First-principles data

We ran r2SCAN with HSE06 band edges on a Ba_Ge center in diamond-cubic Ge (remark: further charges may be stable; this method failed its lab check on such levels) and found that its acceptor ionization energy (0/-) is 0.25 eV, its (0/-) charge transition level below the CBM is 0.51 eV, its (-/2-) charge transition level above the VBM is 0.39 eV and its (-/2-) charge transition level below the CBM is 0.37 eV. We ran HSE06 on a V_Sb center in Sr3Al3Ge2SbO14 in P321, trigonal (remark: further charges may be stable) and found that its (-/3-) charge transition level above the VBM is 3.10 eV, its (-/3-) charge transition level below the CBM is 2.37 eV, its (3-/4-) charge transition level above the VBM is 3.22 eV and its (3-/4-) charge transition level below the CBM is 2.25 eV. We ran r2SCAN with HSE06 band edges on a F_O center in Sr2Sb2O2Se3 in C2/m, monoclinic (remark: By its imaginary polar vibration the perfect crystal would distort at 0 K, and these numbers are for the undistorted form) and found that its (+/0) charge transition level above the VBM is 0.78 eV, its donor ionization energy (+/0) is 0.38 eV, its acceptor ionization energy (0/-) is 0.78 eV and its (0/-) charge transition level below the CBM is 0.38 eV. We ran r2SCAN with HSE06 band edges on Nb on Zr's site in Ca2Zr3O8 in C2/m (site 4h at 0 0.26 0.5) and found that its (+/0) charge transition level above the VBM is 4.39 eV, its donor ionization energy (+/0) is 1.01 eV, its acceptor ionization energy (0/-) is 4.84 eV, its (0/-) charge transition level below the CBM is 0.56 eV, its (-/2-) charge transition level above the VBM is 5.34 eV and its (-/2-) charge transition level below the CBM is 0.05 eV. We ran PBE0 on a V_Al center in rhombohedral LaAlO3 (remark: the host may rearrange around v_Al(+2); the host may rearrange around v_Al(+1); a lower state of v_Al(+2) may be missing) and found that its (2+/+) charge transition level above the VBM is 0.97 eV. We ran r2SCAN with HSE06 band edges on a Pr_Ba center in BaSi(PO4)2 in C2/m, monoclinic (remark: 4f levels left out) and found that its (2-/3-) charge transition level above the VBM is 7.35 eV and its (2-/3-) charge transition level below the CBM is 0.05 eV. When a V_In center in Ba2InTaO6 in Fm-3m, cubic is calculated with HSE06, the (3+/2+) charge transition level above the VBM is 0.80 eV, the (2+/+) charge transition level above the VBM is 1.03 eV, the (2+/+) charge transition level below the CBM is 4.85 eV, the (+/0) charge transition level above the VBM is 1.16 eV and the donor ionization energy (+/0) is 4.72 eV. When a Bi_i center in YBi(PO4)2 in I-4m2, tetragonal is calculated with r2SCAN with HSE06 band edges (remark: further charges may be stable), the (3+/2+) charge transition level above the VBM is 2.92 eV. We ran HSE06 on a V_P center in RuAsP in Pmn21, orthorhombic and found that its (-/2-) charge transition level above the VBM is 0.86 eV and its (-/2-) charge transition level below the CBM is 0.14 eV. When the H_i-Ta_Mo complex in 2H-MoS2 in P63/mmc, hexagonal is calculated with r²SCAN (remark: at or just beyond a band edge in HSE06), the acceptor ionization energy (0/-) is 1.11 eV. When a Sn_In center in CuInTe2 in I-42d, tetragonal is calculated with HSE06, the (+/0) charge transition level above the VBM is 0.67 eV, the donor ionization energy (+/0) is 0.35 eV, the acceptor ionization energy (0/-) is 0.97 eV and the (0/-) charge transition level below the CBM is 0.05 eV. We ran r2SCAN with HSE06 band edges on an O_i center in Y2(CO3)3 in I213, cubic and found that its (-/2-) charge transition level above the VBM is 4.20 eV and its (-/2-) charge transition level below the CBM is 3.53 eV.